Computed values

| Compound | System | Theory | Remark | Reverse activation barrier from the separately adsorbed products [eV] |
|---|---|---|---|---|
| the reaction SiH2Cl2* → SiH2Cl* + Cl* on Si-terminated TaSi2(10-12) precovered with 9.2 Cl per nm² | 1.53 nm² cell | RPBE//rev-vdW-DF2 | the surface itself rearranges; the layer rearranges into a higher form than its reference, and a lower one may exist; an adsorbed state may be short-lived; the layer has a lower arrangement that the search missed; counts from the reactant's rearranged layer; the top may be too high, as its layer is in a higher form than the reactant's; may include a further rebuilding of the surface; the layer is metastable; only an estimate, as no saddle converged | 1.44 |
| the reaction HCOOH* → CHOH* + O* on Ru(0001) precovered with 2.9 tmm per nm² | 1.02 nm² cell, tmm: trimethylenemethane | optB88-vdW//rev-vdW-DF2 | the same calculation in rev-vdW-DF2 missed its lab check on clean surfaces' barriers; an adsorbed state may be short-lived; the barrier may be too high, as the path starts above the reactants' lowest state | 1.21 |